DFT results

MnAl₂Sb₂P₆O₂₄ (space group #14) | r²SCAN+U | hole mass (along c) 1.6 m_e | hole mass (along b) 2.6 m_e
CuBa₂O₂F (space group #166) | DFT (r2SCAN) | energy above hull 23 meV/atom | cohesive energy 5.00 eV/atom | density 5.01 g/cm³
C2H12Cl6N6Sn (space group C2/c) | r²SCAN+rVV10 | field gradient Vzz (Sn) 0.42 ×10²¹ V/m² | field gradient's asymmetry (Sn) 0.64 | field gradient Vzz (C) 2.67 ×10²¹ V/m² | field gradient's asymmetry (C) 0.04
Al₆Zr₂Sc (space group #191) | DFT (r2SCAN) | formation energy -0.50 eV per atom
Bi2Pd3O8 (space group C2/m) | DFT (r2SCAN) | mean Bader basin volume (Bi) 19.6 Å³ | mean Bader basin volume (Pd) 12.5 Å³ | mean Bader basin volume (O) 12.8 Å³
C₈H₂₀N₄P₂S₂ (space group #14) | r²SCAN+rVV10 | electron density of states mass 6.0 m_e | effective density of conduction states at 300 K 3.7e+20 per cm³ | distance to the next conduction band 0.00 eV | hole mass 7.1 m_e | hole density of states mass 7.1 m_e | effective density of valence states at 300 K 4.8e+20 per cm³
Sn₆Pd₄Ca (space group #121) | DFT (r2SCAN) | width of hyperbolic range 0.00 eV | mean interband ε2 from 800 to 2500 nm 42
PbCs₆Cl₈ (space group #148) | r²SCAN shifted to the HSE06 gap+SOC | onset of direct absorption at 1 per μm 4.59 eV | calculated onset above band gap 0.03 eV | onset of direct absorption at 10 per μm 4.59 eV | direct absorption at 589 nm 0.00 per μm | efficiency of an ideal solar cell 0.5 μm thick by direct absorption 0.0 %
Sc2V4Co3C3 (space group C2/c) | DFT (r2SCAN) | nearest neighbours (V–C) 1.98 Å | nearest neighbours (Sc–C) 2.30 Å | nearest neighbours (V–Co) 2.53 Å
PdFe₃Ti₄ (space group #123) | DFT (r2SCAN) | nearest neighbours (Ti–Fe) 2.59 Å | nearest neighbours (Ti–Pd) 2.67 Å
Ni₂SrP₂ (space group #139) | DFT (r2SCAN) | elastic constant (C11) 189 GPa | elastic constant (C12) 27.5 GPa | elastic constant (C13) 59.7 GPa | elastic constant (C33) 88.7 GPa | elastic constant (C44) 46.4 GPa | elastic constant (C66) 34.7 GPa
Ni₂Ti₂Sc (space group #127) | DFT (r2SCAN) | bulk modulus 130 GPa
Sr₃Ba₅ (space group #65) | DFT (r2SCAN) | mean Bader charge (Ba) 0.17 e | mean Bader charge (Sr) -0.28 e
Ti2FeIrSb2 (space group R3m) | DFT (r2SCAN) | resistivity times mean free path along worst axis 45.2 ×10⁻¹⁶ Ω m² | spin polarisation of current -88 %
Au₅Ag₃Sr₄ (space group #6) | DFT (r2SCAN) | mean Bader basin volume (Sr) 19.3 Å³ | mean Bader basin volume (Ag) 24.5 Å³ | mean Bader basin volume (Au) 29.5 Å³
BiCoZr₃ (space group #11) | DFT (r2SCAN) | nearest neighbours (Co–Co) 2.35 Å | nearest neighbours (Zr–Co) 2.40 Å | nearest neighbours (Zr–Bi) 3.01 Å